r²SCAN gives a Ga atom (bonded to 4 O; 3.85 Å from the defect) at an O vacancy (charge 0; the missing O was bonded to 1 In, 2 Ga and 1 Zn; nearest metals Ga at 1.5 Å, Ga at 1.7 Å, Zn at 2.2 Å, In at 2.4 Å and Ga at 3.5 Å) in InGaZnO<sub>4</sub> (amorphous) (remark: such values missed their lab check; a learned potential made the glass) a ⁷¹Ga quadrupole coupling constant (C_Q) of 27.9 MHz and a η<sub>Q</sub> of 0.38. r²SCAN gives a Ga atom (with a share of the trapped electrons; neighbours O at 1.89, 1.92 and 2.08 Å; nearest metal Ga at 2.54 Å; 1.28 Å from the defect) at an O vacancy holding one H (charge -1; as H on metal; the missing O was bonded to 3 Ga; nearest metals Ga at 1.3 Å, Ga at 1.6 Å, Ga at 2.6 Å, Ga at 3.5 Å and Ga at 3.5 Å) in Ga<sub>2</sub>O<sub>3</sub> (amorphous) (remark: such values missed their lab check; a learned potential made the glass; metals trap two of the electrons, and in HSE06 such forms are almost never as stable as charge +1) a ⁷¹Ga quadrupole coupling constant (C_Q) of -33.3 MHz and a η<sub>Q</sub> of 0.76. r²SCAN gives a Ga atom (bonded to 4 O; 2.55 Å from the defect) at interstitial H (charge -1; as H on metal; nearest metals Ga at 1.7 Å, Ga at 2.0 Å, Ga at 2.5 Å, Zn at 2.9 Å and Ga at 3.1 Å) in a-GaZnO (Ga:Zn = 5:1) (remark: such values missed their lab check; a learned potential made the glass; usually not the lowest form at this charge) a ⁷¹Ga quadrupole coupling constant (C_Q) of -14.4 MHz and a η<sub>Q</sub> of 0.74. HSE06 on r2SCAN geometries predicts that a Ga atom (bonded to 4 O; 3.82 Å from the defect) at an O vacancy holding one H (charge -1; as H on metal; the missing O was bonded to 2 Ga and 2 Zn; nearest metals Zn at 1.9 Å, Ga at 2.1 Å, Ga at 2.1 Å, Zn at 2.2 Å and Zn at 3.2 Å) in a-GaZnO (Ga:Zn = 1:1) (remark: such values missed their lab check; a learned potential made the glass; metals trap two of the electrons, and in HSE06 such forms are almost never as stable as charge +1) has a ⁷¹Ga quadrupole coupling constant (C_Q) of 6.7 MHz. LAK on r2SCAN geometries predicts that a Ga atom (with a share of the trapped electrons; neighbours O at 1.88, 1.90 and 1.99 Å; nearest metal Ga at 2.40 Å; 3.27 Å from the defect) at an O vacancy holding one H (charge -1; as H on metal; the missing O was bonded to 3 Ga; nearest metals Ga at 1.9 Å, Ga at 1.9 Å, Ga at 2.3 Å, Zn at 3.2 Å and Ga at 3.3 Å) in a-GaZnO (Ga:Zn = 2:1) (remark: such values missed their lab check; a learned potential made the glass; metals trap two of the electrons, and in HSE06 such forms are almost never as stable as charge +1) has a ⁷¹Ga quadrupole coupling constant (C_Q) of 31.4 MHz and a η<sub>Q</sub> of 0.58. LAK on r2SCAN geometries predicts that a Ga atom (bonded to 4 O; 2.59 Å from the defect) at interstitial H (charge -1; as a hydroxyl; nearest metals Zn at 2.6 Å, Ga at 2.6 Å, Ga at 2.7 Å, In at 3.3 Å and In at 3.3 Å) in non-crystalline In–Ga–Zn oxide with [In]:[Ga]:[Zn] = 1:3:2 (remark: such values missed their lab check; a learned potential made the glass; metals trap two of the electrons, and in HSE06 such forms are almost never as stable as charge +1) has a ⁷¹Ga quadrupole coupling constant (C_Q) of 11.1 MHz. r²SCAN predicts that a Ga atom (bonded to 4 O at 1.79 to 1.87 Å) (the higher in coupling of 2 such) in non-crystalline In–Ga–Zn oxide with [In]:[Ga]:[Zn] = 2:1:2 (defect-free, quenched sample 4) (remark: such values missed their lab check; a learned potential made the glass) has a ⁷¹Ga quadrupole coupling constant (C_Q) of -13.3 MHz and a η<sub>Q</sub> of 0.40. HSE06 on r2SCAN geometries gives a Ga atom (bonded to 4 O; to 5 O without the defect; 2.90 Å from the defect) at an O vacancy holding one H (charge -1; as H on metal; the missing O was bonded to 1 In and 2 Ga; nearest metals In at 1.6 Å, Ga at 1.7 Å, Ga at 2.0 Å, Zn at 3.4 Å and In at 3.8 Å) in non-crystalline In–Ga–Zn oxide with [In]:[Ga]:[Zn] = 1:2:1 (remark: such values missed their lab check; a learned potential made the glass; metals trap two of the electrons, and in HSE06 such forms are almost never as stable as charge +1) a ⁷¹Ga quadrupole coupling constant (C_Q) of -23.8 MHz. HSE06 on r2SCAN geometries gives a Ga atom (bonded to 4 O; 3.88 Å from the defect) at an O vacancy holding one H (charge -1; as H on metal; the missing O was bonded to 4 Zn; nearest metals Zn at 1.4 Å, Zn at 1.6 Å, Zn at 1.8 Å, Zn at 2.2 Å and Zn at 3.6 Å) in a-GaZnO (Ga:Zn = 1:5) (remark: such values missed their lab check; a learned potential made the glass; metals trap two of the electrons, and in HSE06 such forms are almost never as stable as charge +1) a ⁷¹Ga quadrupole coupling constant (C_Q) of 30.9 MHz. LAK on r2SCAN geometries predicts that a Ga atom (bonded to 6 O at 1.88 to 2.15 Å) in a-InGaO (In:Ga = 1:5) (defect-free, quenched sample 1) (remark: such values missed their lab check; a learned potential made the glass) has a ⁷¹Ga quadrupole coupling constant (C_Q) of 11.9 MHz. LAK on r2SCAN geometries gives a Ga atom (neighbours O at 1.90, 1.96, 1.99 and 2.17 Å; H at 1.67 Å; nearest metal Ga at 3.05 Å; 1.67 Å from the defect) at an O vacancy holding one H (charge +1; as H on metal; the missing O was bonded to 1 In and 2 Ga; nearest metals Ga at 1.8 Å, Ga at 2.2 Å, In at 2.5 Å, Ga at 2.8 Å and In at 3.6 Å) in a-InGaO (In:Ga = 1:1) (remark: such values missed their lab check; a learned potential made the glass) a ⁷¹Ga quadrupole coupling constant (C_Q) of 16.7 MHz and a η<sub>Q</sub> of 0.83. r2SCAN with semicore states predicts that a Ga atom (bonded to 4 O at 1.81 to 1.94 Å) in non-crystalline In–Ga–Zn oxide with [In]:[Ga]:[Zn] = 1:4:1 (defect-free, quenched sample 1) (remark: such values missed their lab check; a learned potential made the glass) has a ⁷¹Ga quadrupole coupling constant (C_Q) of 27.8 MHz. HSE06 on r2SCAN geometries predicts that a Ga atom (bonded to 4 O; 2.30 Å from the defect) at interstitial H (charge +1; as a hydroxyl; nearest metals Ga at 2.3 Å, In at 2.6 Å, In at 2.8 Å, In at 3.0 Å and In at 3.0 Å) in a-InGaO (In:Ga = 3:1) (remark: such values missed their lab check; a learned potential made the glass) has a ⁷¹Ga quadrupole coupling constant (C_Q) of 27.2 MHz. LAK on r2SCAN geometries predicts that a Ga atom (bonded to 4 O; 3.02 Å from the defect) at an O vacancy holding one H (charge -1; as H on metal; the missing O was bonded to 1 In, 1 Ga and 1 Zn; nearest metals Zn at 1.9 Å, In at 2.2 Å, Ga at 2.4 Å, Ga at 3.0 Å and Ga at 3.4 Å) in amorphous In-Ga-Zn oxide (In:Ga:Zn = 2:1:1) (remark: such values missed their lab check; a learned potential made the glass; metals trap two of the electrons, and in HSE06 such forms are almost never as stable as charge +1; includes a lasting rearrangement of the glass) has a ⁷¹Ga quadrupole coupling constant (C_Q) of 24.6 MHz. LAK on r2SCAN geometries predicts that a Ga atom (bonded to 5 O at 1.90 to 1.97 Å) in non-crystalline In–Ga–Zn oxide with [In]:[Ga]:[Zn] = 2:2:1 (defect-free, quenched sample 3) (remark: such values missed their lab check; a learned potential made the glass) has a ⁷¹Ga quadrupole coupling constant (C_Q) of 13.7 MHz. r²SCAN gives a Ga atom (bonded to 4 O; 2.91 Å from the defect) at an O vacancy holding two H (charge 0; as two H on metals; the missing O was bonded to 3 In and 1 Zn; nearest metals In at 2.1 Å, Zn at 2.3 Å, In at 2.5 Å, In at 2.6 Å and Zn at 3.4 Å) in amorphous In-Ga-Zn oxide (In:Ga:Zn = 1:1:2) (remark: such values missed their lab check; a learned potential made the glass; includes a lasting rearrangement of the glass) a ⁷¹Ga quadrupole coupling constant (C_Q) of 15.0 MHz and a η<sub>Q</sub> of 0.20. HSE06 on r2SCAN geometries predicts that a Ga atom (bonded to 5 O; to 6 O without the defect; 2.05 Å from the defect) at an O vacancy holding one H (charge +1; as H on metal; the missing O was bonded to 3 In and 1 Ga; nearest metals Ga at 2.1 Å, In at 2.2 Å, In at 2.3 Å, In at 2.6 Å and Zn at 3.6 Å) in non-crystalline In–Ga–Zn oxide with [In]:[Ga]:[Zn] = 3:2:1 (remark: such values missed their lab check; a learned potential made the glass) has a ⁷¹Ga quadrupole coupling constant (C_Q) of 11.4 MHz.